First-principles data

Crystal & Symmetry & Method & Remark & Formation energy from the elements [eV/atom] & experiment \\
\hline
tetragonal Ruddlesden-Popper Sr3Hf2O7 & I4/mmm & LDA & doubtful: it includes the strain energy of another functional's geometry & -3.62 & - \\
Cd4S2SeTe & C2/m & PBEsol & - & -0.43 & - \\
MnTe & Fm-3m & PET-OMat-S (machine-learned potential) & not the ground state & -0.08 & MnTe (NiAs type, P63/mmc): formation enthalpy -111.3 kJ/mol \\
Zr2V3N5 & R-3m & PBE & - & -1.21 & - \\
HfTiCN & P4/mmm & PBEsol & - & -1.49 & - \\
Sc$_{3}$InGaN$_{5}$ & Cm & revPBE & doubtful: it includes the strain energy of another functional's geometry & -0.88 & - \\
La$_{2}$MnSnO$_{6}$ & C2/m & PBEsol & - & -2.56 & - \\
Ge$_{7}$C$_{3}$ & Imm2 & PBE+SOC & doubtful: it includes the strain energy of another functional's geometry & 0.51 & - \\